When a surface F atom (bonded to 2 Al; 0.5 Å below the surface's top heavy atom; one of 6 alike) of AlN(0001), with three F for every four top Al atoms is calculated with r2SCAN+rVV10 (remark: the slab has an unscreened polarization field), the shortest F–Al bond length is 1.84 angstrom and the longest F–Al bond length is 2.12 angstrom.
When the aqueous equilibrium [Bi(NH3)(H2O)7]³⁺ ⇌ [Bi(NH3)(OH)(H2O)5]²⁺ + H2O + H⁺ is calculated with ωB97M-V/C-PCM//B3LYP-D4 with no outer waters and a literature proton hydration energy (remark: the same calculation in ωB97M-V/SMD missed its lab check), the ionisation constant pKa at 25 °C is -8.4.
We ran RPBE at r2SCAN's lattice on Sr on Zr's site next to interstitial H in monoclinic ZrO2 in P21/c (charge -1, C1 symmetry, local vibrational mode: the 2nd highest of 2, a bend or wag of H across its bond to O) (remark: the structure may be metastable in r2SCAN) and found that its wave number within the harmonic approximation is 1119 cm^-1.
We ran HSE06 ΔSCF on r2SCAN geometries on the complex formed by a substitutional C impurity and a vacancy in Si (charge -2, atom: C with 3 Si at 1.86 to 1.87 Å, part of the defect) (remark: such values missed their lab check; the ground state's spin is unsure; one k-point can split like atoms by about 0.3 eV) and found that its C 1s binding energy minus that of carbon substituting for silicon in charge state 0 is -2.50 eV.
When interstitial Zn in zinc-blende GeSi is calculated with DD-RSH-CAM (remark: a lower state may be missing; a charge may not be stable; this method missed its lab check), the double donor level (2+/1+) above E_v is 0.18 eV and the double donor level (2+/1+) below E_c is 0.83 eV.
When wurtzite Al0.67Sc0.33N with Gd on 2.08% of the cation sites (stress-free, one quasi-random Al31Sc16GdN48 cell) is calculated with DFT (LDA), the longitudinal wave velocity along the c axis at constant electric displacement is 8.31 km/s.
When a Hf atom (in C6H20HfN3O3Zr; bonded to 2 O and 3 N) of the adsorbed product of the step Zr-O-H* + Hf(NMe2)4 → Zr-O-Hf(NMe2)3* + HNMe2 (earlier: ZrCl4 binds at O-H and loses Cl as HCl, then H2O replaces the grafted group's Cl with OH, releasing HCl (three times)) on α-cristobalite SiO2 (101) with silanol number α_OH = 4.9 nm⁻² (single silanols) (at a coverage of 0.61/nm²) is calculated with r2SCAN+rVV10 (remark: the product may have lower forms), the shortest Hf–O bond length is 2.02 angstrom, the longest Hf–O bond length is 2.31 angstrom, the shortest Hf–N bond length is 2.03 angstrom, the longest Hf–N bond length is 2.14 angstrom and the vertical offset Δz from the highest non-H atom of the pre-adsorption surface is 2.7 angstrom.
When Al-doped rutile TiO2 with 2 Al replacing Ti and 1 O vacancy per 8 formula units (lowest-energy configuration found, (110) film under 0% biaxial strain, space group Cm, ideal rutile axes with a ≤ b, single domain at 0 K and constant strain) is calculated with r2SCAN+rVV10 with PBEsol's Born charges and ε∞ (remark: this method missed its lab check; undoped rutile TiO2 comes out much too soft), the effective out-of-plane k value over ±1 MV/cm is 31.2, the change in out-of-plane polarization from 0 to 1 MV/cm, for the stiffer sign of the field is 2.50 μC cm⁻² and the stored energy density at an out-of-plane field of 1 MV/cm in the stiffer direction is 1.22 J/cm³.
We ran DFT-r2SCAN on LiCaPb in No. 187 (r2SCAN-optimized geometry) and found that its areal ballistic conductance for transport normal to the (0001) plane is 0.204 ×10¹⁵ S/m², its areal ballistic conductance for transport normal to the (10-10) plane is 0.213 ×10¹⁵ S/m², its areal ballistic conductance for transport normal to the (11-20) plane is 0.218 ×10¹⁵ S/m² and its areal ballistic conductance for transport normal to the (10-11) plane is 0.216 ×10¹⁵ S/m².
We ran r2SCAN-D4//ωB97X-D3(BJ) on the entrance-channel complex of the gas-phase SiHCl3 + (CH3)2NNH2 → SiHCl2NHN(CH3)2 + HCl protolysis (singlet spin state) (remark: not checked against measurements) and found that its enthalpy minus the summed enthalpies of the isolated reactants, all at 298 K is -25.3 kJ mol⁻¹.
When (CH3)3CNH2 ligand loss from Mo((CH3)3CNH2)(NH)* to give Mo(NH)* and (CH3)3CNH2* on the Mo/N-terminated β-Mo2N(001) surface is calculated with RPBE//rev-vdW-DF2 (remark: this method puts whole depositions too far uphill; the program warned about an electronic state), the Δ_rE for separately adsorbed species is 0.47 eV.
We ran r2SCAN with a full core hole on an O atom (neighbours Ga at 1.84 Å (which has 4 O), Ga at 1.85 Å (4 O), In at 2.15 Å (6 O)) in a-InGaZnO4 (cooling rate 3 K/ps) (defect-free, melt-quenched sample 2, broadened by 1 eV, energy scale aligned to the experimental peak of ZnO) (remark: not checked against measurements; a learned potential made the glass) and found that its maximum cross-section σ_max of the 1st of 3 O K-edge absorption peaks is 0.90 Mb, its oxygen K-edge photoabsorption cross section at peak 2 of 3 is 0.83 Mb and its oxygen K-edge X-ray absorption cross section at peak 3 of 3 is 0.99 Mb.
We ran RPBE//rev-vdW-DF2 on the loss of one Br atom from adsorbed BH2Br to the Mo(111) surface, leaving BH2* and Br* (remark: no saddle, as the path falls straight to the products; a reactant or product has no intact minimum) and found that its E_max(proposed path) − E(gas-phase reactant) is -1.68 eV.
When gaseous MgCl(OiPr)⁺ (doublet, cation of: chloro(isopropoxo)magnesium) is calculated with ωB97X-D3(BJ), the Hirshfeld charge on Mg is 0.88 e, the Hirshfeld charge on Cl is -0.29 e, the Hirshfeld charge q(OiPr) is 0.40 e, the Hirshfeld spin population ρ_spin(Mg) is 0.02, the Hirshfeld spin population ρ_spin(Cl) is 0.00 and the Hirshfeld spin on the isopropoxo ligand is 0.98.
We ran B3LYP-D4/C-PCM with no outer waters on aqueous [Ga(C2H3O3)(H2O)4]²⁺ (octahedral, singlet, ligand bound by 1 alcohol OH and 1 carboxyl O, protonated at coordinated alcohol O; ligand, in any protonation state: glycolate) and found that its gallium–carboxyl oxygen bond length is 1.920 angstrom, its bond length from Ga to the ligand's alcohol OH is 2.019 Å, its minimum Ga–O(H2O) bond distance is 1.986 angstrom and its longest Ga–OH2 bond length is 2.028 angstrom.
When Pd3Te2 in No. 63 (r²SCAN geometry, a < c < b setting) is calculated with DFT-PBEsol, the a-axis ρ₀λ figure of merit in the constant-mean-free-path approximation is 11.4 ×10⁻¹⁶ Ω m², the ρλ along the b axis at constant λ is 22.1 ×10⁻¹⁶ Ω m², the product of bulk resistivity and electron mean free path for current along c, with constant mean free path is 9.99 ×10⁻¹⁶ Ω m² and the ρ_0λ from the directionally averaged conductivity in the constant-mean-free-path approximation is 12.9 ×10⁻¹⁶ Ω m².